When Sr2PrInSe5 in Cmc21 is calculated with HSE06 (remark: without spin-orbit coupling), the assured complexity factor of the electrons in HSE06 is 1.1, the assured density-of-states mass of the electrons in HSE06 is 0.27 mₑ and the least vertical distance from the electrons' band to the next, near its edge, in HSE06, up to 5 eV is 0.29 eV.